DFT results

crystal	symmetry	system	functional	electron affinity [eV]
Ba3V2O8	R-3m	(10-11) surface, ending in half a plane of Ba over Ba and O, from the bulk band edges	HSE	0.19